Q: What does DFT-HSE06 give for H replacing S in tungstenite (WS2) in P63/mmc (remark: this method missed its lab check)?
A: The transition level above valence band (+1/0) is 0.24 eV, the transition level below conduction band (+1/0) is 1.35 eV, the transition level above valence band (0/-1) is 0.96 eV and the transition level below conduction band (0/-1) is 0.63 eV.

Q: What does DD-RSH-CAM give for interstitial Mn in α-Si3N4 in P31c (remark: a lower state may be missing; less sure for a partly filled d or f shell; a charge may not be stable; this method missed its lab check)?
A: The transition level above valence band (-1/-2) is 6.67 eV, the transition level below conduction band (-1/-2) is 0.58 eV, the transition level above valence band (-2/-3) is 6.74 eV, the transition level below conduction band (-2/-3) is 0.51 eV, the transition level above valence band (-3/-4) is 6.78 eV and the transition level below conduction band (-3/-4) is 0.47 eV.

Q: What does rev-vdW-DF2 give for free-standing monolayer 2H-MoS2 with C replacing S next to a vacancy of S in the opposite S plane (remark: such values missed their lab check)?
A: The transition level above valence band (+1/0) is -0.27 eV, the transition level below conduction band (+1/0) is 2.00 eV, the transition level relative to the vacuum level (+1/0) is -6.43 eV, the transition level above valence band (0/-1) is 1.57 eV, the transition level below conduction band (0/-1) is 0.16 eV and the transition level relative to the vacuum level (0/-1) is -4.59 eV.

Q: What does r2SCAN with HSE06 band edges give for N replacing O in rhombohedral ZnInGaO4 in R3m (Wyckoff 3a site, 3-fold coordinated by Ga, mean neighbour distance 1.91 Å) (remark: not converged with the cell's size; the host's gap may be too narrow; the carriers probably lie mostly on the host's atoms; this method missed its lab check)?
A: The transition level above valence band (+1/0) is 0.51 eV and the transition level below conduction band (+1/0) is 2.52 eV.

Task: estimate the rev-vdW-DF2 result for I_Se point defect in suspended monolayer InSe (remark: a shallow level, mostly set by the cell's size; depends on the cell's size; its spin or shape changed in this method; such values missed their lab check).
Answer: transition level above valence band (+1/0) 1.11 eV, transition level below conduction band (+1/0) 0.35 eV and transition level relative to the vacuum level (+1/0) -5.04 eV

Task: estimate the G0W0 from r2SCAN + r2SCAN+rVV10 relaxation energies result for O replacing Te in sphalerite ZnTe (remark: spin-orbit coupling matters here, and is left out; a charge may not be stable; not converged with the cell's size; not checked against measurements).
Answer: transition level above valence band (0/-1) 2.08 eV and transition level above valence band (-1/-2) 1.99 eV

Q: What does DFT-HSE06 give for Mn on Si's site in 3C-SiC in F-43m (remark: less sure for a partly filled d or f shell; a charge may not be stable; this method missed its lab check)?
A: The transition level above valence band (-1/-2) is 2.14 eV and the transition level below conduction band (-1/-2) is 0.09 eV.

Task: estimate the r2SCAN+rVV10 result for Ga vacancy in freestanding monolayer GaS (remark: one charge is never the lowest in HSE06 (negative U); such values missed their lab check).
Answer: transition level above valence band (+1/0) 0.53 eV, transition level below conduction band (+1/0) 2.28 eV, transition level relative to the vacuum level (+1/0) -5.97 eV, transition level above valence band (0/-1) 0.72 eV, transition level below conduction band (0/-1) 2.09 eV and transition level relative to the vacuum level (0/-1) -5.78 eV

Task: estimate the DD-RSH-CAM + a hydrogenic model with r2SCAN's band mass result for Cl replacing Se in wurtzite CdSe (remark: spin-orbit coupling matters here, and is left out; this method missed its lab check).
Answer: transition level above valence band (+1/0) 2.09 eV and transition level below conduction band (+1/0) 0.02 eV

Task: estimate the DFT-HSE06 result for F on O's site next to interstitial F in monoclinic ZrO2 in P21/c (in its lowest form at each charge) (remark: not checked against measurements).
Answer: transition level above valence band (0/-1) 5.17 eV, pressure coefficient of the transition level's height above the valence band (0/-1) 11 meV/GPa and pressure coefficient of the transition level's depth below the conduction band (0/-1) -15 meV/GPa

Task: estimate the HSE06 + a hydrogenic model with r2SCAN's band mass result for interstitial H in zinc-blende InSb in F-43m (remark: an unsure finite-size correction; spin-orbit coupling matters here, and is left out; this method missed its lab check).
Answer: transition level above valence band (+1/0) 0.36 eV and transition level below conduction band (+1/0) 0.00 eV

Task: estimate the DFT-HSE06 result for Ti_Mo–H_ad complex in free-standing monolayer 2H-MoSe2 (remark: depends on the cell's size; the same atoms are lower as another defect; such values missed their lab check).
Answer: transition level above valence band (+1/0) -0.08 eV, transition level below conduction band (+1/0) 2.05 eV and transition level relative to the vacuum level (+1/0) -5.80 eV

Q: What does DFT-HSE06 give for a defect pair of F replacing O and an O vacancy in monoclinic Ga2O3 (ground-state structure at each charge state q) (remark: the pair may not be bound; its two charges lie on unlike sites or axes; not checked against measurements)?
A: The transition level above valence band (+3/+1) is 2.27 eV, the pressure coefficient of the transition level's height above the valence band (+3/+1) is -21 meV/GPa and the pressure coefficient of the transition level's depth below the conduction band (+3/+1) is 67 meV/GPa.

Task: estimate the DD-r2SCAN result for Fe replacing In in zinc-blende InP in F-43m (total magnetization (μB): 5 for q = 0, 4 for q = -1) (remark: this level is far from its measurements).
Answer: transition level above valence band (0/-1) 0.82 eV and transition level below conduction band (0/-1) 0.66 eV
Experimentally, InP (F-43m) has a defect level above the valence band of 0.8 eV (for Fe, deep acceptor, ionisation energy) and a defect level below the conduction band of 0.66 eV (for Fe, deep acceptor, electrical transport).

Q: What does DFT-HSE06 give for Zr on W's site beside O on Se's site in free-standing monolayer 2H-WSe2 (remark: depends on the cell's size; such values missed their lab check)?
A: The transition level above valence band (+1/0) is -0.15 eV, the transition level below conduction band (+1/0) is 2.23 eV and the transition level relative to the vacuum level (+1/0) is -5.63 eV.

Task: estimate the r2SCAN+rVV10 on r2SCAN geometries result for an interstitial Mo atom in amorphous hydrogenated silicon nitride, a-SiN:H, containing 20 at.% H (energetically preferred site of each cell, arithmetic mean over cells) (remark: not checked against measurements; the glass is a bond-switching model; the guest binds to a flaw of the glass in some cells).
Answer: transition level above valence band (+3/+1) 0.67 eV

Q: What does PBEsol on r2SCAN geometries give for a single interstitial Ga atom in a-AlN (energetically preferred site of each cell, arithmetic mean over cells) (remark: not checked against measurements; a learned potential made the glass)?
A: The transition level above valence band (+3/+1) is 0.70 eV.

Task: estimate the r2SCAN with HSE06 band edges result for B replacing O in corundum (Al2O3) (remark: an unsure finite-size correction; the host's gap may be too narrow).
Answer: transition level above valence band (+5/+3) 2.27 eV, transition level below conduction band (+5/+3) 5.84 eV, transition level above valence band (+3/+2) 3.50 eV, transition level below conduction band (+3/+2) 4.61 eV, transition level above valence band (-2/-3) 7.79 eV and transition level below conduction band (-2/-3) 0.32 eV

Q: What does r2SCAN with HSE06 band edges + a hydrogenic model with r2SCAN's band mass give for Mg on Cu's site in Cu2O in Pn-3m (remark: spin-orbit coupling matters here, and is left out; this method missed its lab check)?
A: The transition level above valence band (+1/0) is 1.88 eV and the transition level below conduction band (+1/0) is 0.15 eV.

Q: What does HSE06 on r2SCAN geometries give for a single interstitial Cu atom in a-Hf2Si2O5N2 (energetically preferred site of each cell, arithmetic mean over cells) (remark: not checked against measurements; a learned potential made the glass)?
A: The transition level above valence band (+2/+1) is 1.25 eV and the transition level above valence band (+1/-1) is 3.06 eV.

Q: What does HSEsol give for a La vacancy in rhombohedral LaAlO3 in R-3c (ground-state structure at each charge state q) (remark: not checked against measurements)?
A: The transition level above valence band (-1/-2) is 0.59 eV.

Task: estimate the DD-RSH-CAM result for B replacing Li in ferroelectric LiTaO3 (remark: a charge may not be stable).
Answer: transition level above valence band (+2/+1) 5.69 eV, transition level below conduction band (+2/+1) 0.94 eV, transition level above valence band (+1/0) 5.74 eV and transition level below conduction band (+1/0) 0.88 eV

Task: estimate the DFT-HSE06 result for O interstitial in amorphous In-Zn-O (In:Zn = 1:3) (at a site where it rests at charge 0 as a peroxide ion, with O bonded to Zn at 1.98 Å, In at 2.18 Å, and O bonded to Zn at 1.94 Å, Zn at 2.08 Å, In at 2.27 Å) (remark: a learned potential made the glass; not checked against measurements, and a related check on crystals missed; one site in one model; includes a lasting rearrangement of the glass).
Answer: transition level above valence band (0/-2) 1.40 eV

Task: estimate the r2SCAN+rVV10 result for Hf monovacancy in a freestanding 1T-phase HfS2 monolayer (remark: the same atoms are lower as another defect; one charge is never the lowest in HSE06 (negative U); such values missed their lab check).
Answer: transition level above valence band (+2/+1) -0.04 eV, transition level below conduction band (+2/+1) 1.67 eV and transition level relative to the vacuum level (+2/+1) -6.75 eV

Task: estimate the DFT-HSE06 result for Cr replacing Ga in hexagonal GaN (total magnetization (μB): 3 for q = 0, 4 for q = -1).
Answer: transition level above valence band (0/-1) 3.01 eV and transition level below conduction band (0/-1) 0.20 eV

Q: What does G0W0 from r2SCAN + r2SCAN relaxation energies give for Si replacing O in cubic Y2O3 (remark: an unsure finite-size correction; a charge may not be stable; the host's gap may be too narrow; not converged with the cell's size; not checked against measurements)?
A: The transition level above valence band (+6/+5) is 2.26 eV.

Q: What does r2SCAN with HSE06 band edges give for C on Al's site in YAG (Y3Al5O12) in Ia-3d (on the 24d site with 4 O neighbours at a mean 1.77 Å) (remark: the host's gap may be too narrow; this method missed its lab check)?
A: The transition level above valence band (+1/-1) is 4.98 eV and the transition level below conduction band (+1/-1) is 1.28 eV.

Q: What does DFT-r2SCAN give for a N-vacancy complex in diamond cubic Si (total magnetization (μB): 0 for q = +1, 1 for q = 0) (remark: this method missed its lab check)?
A: The transition level above valence band (+1/0) is 0.05 eV and the transition level below conduction band (+1/0) is 0.72 eV.

Q: What does PBEsol on r2SCAN geometries give for an extra Mo atom in amorphous phosphosilicate with eight Si per P (energetically preferred site of each cell, arithmetic mean over cells) (remark: not checked against measurements; the glass is a bond-switching model)?
A: The transition level above valence band (+3/+2) is 0.74 eV and the transition level above valence band (+2/0) is 1.52 eV.

Q: What does r2SCAN with HSE06 band edges give for Ni on Sc's site in ScAl7N8 in Cm (an ordered alloy) (remark: less sure for a partly filled d or f shell; the host's gap may be too narrow; this method missed its lab check)?
A: The transition level above valence band (+1/0) is 0.98 eV, the transition level below conduction band (+1/0) is 4.37 eV, the transition level above valence band (0/-1) is 2.89 eV, the transition level below conduction band (0/-1) is 2.46 eV, the transition level above valence band (-1/-2) is 4.89 eV and the transition level below conduction band (-1/-2) is 0.46 eV.

Task: estimate the r2SCAN with HSE06 band edges result for B replacing N in monoclinic InAl7N8 in Cm (ordered-alloy cell, site 2a, Al coordination number 4, mean interatomic distance to these Al atoms 1.94 Å) (remark: an unsure finite-size correction; the host's gap may be too narrow).
Answer: transition level above valence band (+4/+1) 1.29 eV and transition level below conduction band (+4/+1) 3.24 eV

Task: estimate the r2SCAN+rVV10 + spin-orbit coupling result for Ag substituting for Te in free-standing monolayer 2H-MoTe2 (remark: such values missed their lab check).
Answer: transition level above valence band (+1/0) 0.15 eV, transition level below conduction band (+1/0) 0.88 eV, transition level relative to the vacuum level (+1/0) -4.79 eV, transition level above valence band (0/-1) 0.78 eV, transition level below conduction band (0/-1) 0.25 eV and transition level relative to the vacuum level (0/-1) -4.16 eV